Calculated properties

Measurements on Si3N4 (β, P63) find a formation enthalpy of -827.8 kJ/mol. When willemite-II Si3N4 (space group #220) is calculated with RPBE (remark: doubtful: it includes the strain energy of another functional's geometry), the formation energy is -0.90 eV per atom. When Hg2Cd2S3Se (space group P3m1) is calculated with PET-OMat-S (machine-learned potential), the cell volume per atom is 27.5 Å3/atom. When tetragonal Pb2AlTaO6 (space group #123) is calculated with SevenNet-l3i5 (machine-learned potential) (remark: without LO-TO splitting), the highest phonon wavenumber at q = 0 (without LO–TO splitting) is 703 1/cm. As measured, unstrained AlN (zinc blende, F-43m) has an electronic permittivity of 4.2. When AlN (space group F-43m) (-1.6% biaxial strain in the (001) plane) is calculated with DFT-r2SCAN, the lowest optical phonon frequency at Γ (imaginary shown as negative) is 672.4 1/cm and the ε∞ (isotropic average) is 4.237. We ran DFT-PBEsol on orthorhombic Co3Cu3Al2 (space group #69) and found that its near-Fermi-level density of states (DOS, window half-width ≈ 0.2 eV) is 0.891 states/eV per atom, its spin polarisation in the vicinity of the Fermi level is -67.40 % and its highest spin moment of any atom is 1.042 μ_B. We ran DFT-PBE on orthorhombic Sc5Cr2In4 (space group #55) and found that its net magnetization is 0.56 μ_B/atom. When rock-salt GaN is calculated with DFT-PBE, the total energy per atom referenced to the wurtzite (B4) structure is 478.7 meV atom⁻¹. We ran PET-OMat-S (machine-learned potential) on monoclinic Cr3Fe3GaBi (space group #6) and found that its bulk modulus B is 83 GPa. We ran DFT-PBEsol on cubic ZnCd3Te4 (space group #215) and found that its Voigt–Reuss–Hill shear modulus is 16.19 GPa, its modulus of elasticity (Hill average) is 43.23 GPa, its C11 is 56.91 GPa, its C12 is 37.06 GPa and its C44 is 22.48 GPa. We ran DFT-PBEsol on trigonal Hf8Al4CN3 (space group #164) (+3% biaxial strain in the (0001) plane) and found that its out-of-plane strain normal to (0001) is -2.175 %. When a two-dimensional (2D) nanosheet of GeSb2Se4 (-0.8% biaxial strain in its plane) is calculated with rev-vdW-DF2, the energy difference ΔE with respect to the unstrained lattice is 1.040 meV atom⁻¹ and the mean in-plane 2D stress (positive = tensile) is -1.029 N/m. When orthorhombic SnGe (space group #69) (+2.25% shear strain between [010] and [100]) is calculated with DFT-PBE, the near-Fermi-level density of states (DOS, window half-width ≈ 0.2 eV) is 0.406 states/eV per atom, the energy difference ΔE with respect to the unstrained lattice is 1.243 meV atom⁻¹ and the shearing stress is 0.648 GPa.